Calculated properties

When a Zn atom (bonded to 6 O; 3.81 Å from the defect) at an O vacancy (charge 0; the missing O was bonded to 2 Ga and 1 Zn; nearest metals Ga at 1.1 Å, Zn at 2.1 Å, Ga at 2.8 Å, Ga at 3.0 Å and Ga at 3.2 Å) in InGaZnO4 with an amorphous structure is calculated with LAK on r2SCAN geometries (remark: such values missed their lab check; a learned potential made the glass), the ⁶⁷Zn NQCC (C_Q) is 9.8 MHz.